At the r²SCAN level, BaSrInNbO6 (F-43m) shows a shear modulus of 82.4 GPa, a Young's modulus of 211 GPa, a Poisson ratio of 0.28, a density of 6.27 g/cm³, a hydrostatic bulk modulus of 159 GPa and a universal anisotropy index of 0.07.

According to r²SCAN+U, VPO₄·2H₂O (#14) has an elastic constant (C44) of 26.4 GPa, an elastic constant (C55) of 28.3 GPa, an elastic constant (C66) of 45.0 GPa, an elastic constant (C15) of 11.7 GPa, an elastic constant (C25) of 4.2 GPa and an elastic constant (C35) of 10.6 GPa.

According to r²SCAN, Ba₂Mg₁₂Ag₅ (#166) has a field gradient Vzz (Ba) of 4.55 ×10²¹ V/m², a field gradient's asymmetry (Ba) of 0.00, a quadrupole coupling size (Ba) of 25.9 MHz and a highest NQR line (Ba) of 13.0 MHz.

At the r²SCAN level, Nb2RhIr5 (Pbam) shows a colour CIELAB (L*) of 83, a colour CIELAB (a*) of 2, a colour CIELAB (b*) of -3 and a colour CIELAB (C*) of 3.

At the r²SCAN+rVV10 level, C₆H₂ClLi₂N₉ (#1) shows a distance to the next valence band of 0.10 eV.

At the r²SCAN level, KZrS₂F (#11) shows a distance to the next valence band of 0.07 eV.

At the r²SCAN+U+rVV10 level, NH₄NiPO₄·H₂O (#31) shows a hole mass (along c) of 6.6 m_e and a hole mass (along a) of 27 m_e.

According to r²SCAN, Pd₂Au₃Ga₂ (#12) has a quadrupole coupling size (Ga) of 22.9 MHz and a highest NQR line (Ga) of 11.5 MHz.

According to r²SCAN, Ga27As25N2 (P1) has an electrons per atom (filled shells, Ga 4s) of 1.0, a band centre from the valence band top (filled shells, Ga 4s) of -7.06 eV, an electrons per atom (filled shells, Ga 4p) of 1.7, a band centre from the valence band top (filled shells, Ga 4p) of -4.21 eV, an electrons per atom (filled shells, As 4s) of 1.4 and a band centre from the valence band top (filled shells, As 4s) of -11.02 eV.

According to r²SCAN+rVV10, Ba₂UTe₄ (#55) has a band centre from the valence band top (filled shells, Te 5s) of -10.23 eV, an electrons per atom (filled shells, Te 5p) of 4.9 and a band centre from the valence band top (filled shells, Te 5p) of -1.89 eV.

According to r²SCAN+U, Fr₂NaNiF₆ (#139) has a sizes of spin moments (with spin-orbit coupling, Ni) of 0.93 μB and a net spin moment (with spin-orbit coupling) of 1.00 μB per formula unit.

According to r²SCAN+rVV10, Rb₃TlI₄ (#139) has a band centre from the valence band top (filled shells, I 5p) of -1.12 eV.

According to r²SCAN, Chevrel-phase SrMo₆Se₈ has a reflectance (450 nm) of 39 %, a reflectance (550 nm) of 42 %, a reflectance (633 nm) of 36 % and a reflectance (650 nm) of 36 %.

According to HSE06, SiH₃I (#14) has a calculated least direct gap of 5.27 eV, a calculated band gap with spin-orbit coupling of 4.86 eV and a calculated least direct gap with spin-orbit coupling of 5.06 eV.

According to r²SCAN, Cr₄Al₃ (#139) has a calculated band gap of 0.00 eV.

According to r²SCAN+rVV10, AuScTe2 (Amm2) has a states at the Fermi level per eV per atom of its element (Au 5d) of 0.097, a states at the Fermi level per eV per atom of its element (Sc 3d) of 0.20, a states at the Fermi level per eV per atom of its element (Te 5s) of 0.008 and a states at the Fermi level per eV per atom of its element (Te 5p) of 0.15.